Se on O's site in monoclinic HfO2 (P21/c) (charge +1, spin 1/2, on the O site with 3 Hf at a mean 2.08 Å, about C1 symmetry, nucleus: Hf with 6 O at 2.04 to 2.19 Å and 1 Se at 2.49 Å, 2.49 Å from the atom with the most spin) was studied in DD-PBE0 on HSE06 geometries (remark: this charge is never the stable one; the isotropic part lacks core polarization), where its ¹⁷⁷Hf Fermi contact hyperfine interaction equals -13.3 MHz and its axial part (A∥ − A_iso)/2 of the ¹⁷⁷Hf hyperfine tensor equals -0.62 MHz.